Simulation summary

We ran DFT-LDA on tetragonal Ca₂TiMnO₆ [P4/mmm] (pressurized to 8 GPa) (remark: not the ground state; doubtful) and found that its density of states within about 0.2 eV of the Fermi level is 0.102 states/eV per atom and its spin polarisation near the Fermi level is 76.06 %. We ran revPBE+D3(BJ) on tetragonal Ba₂SbI [P4/mmm] (+2.4% biaxial strain in (001), no Poisson relaxation) (remark: doubtful) and found that its density of states within about 0.2 eV of the Fermi level is 0.068 states/eV per atom.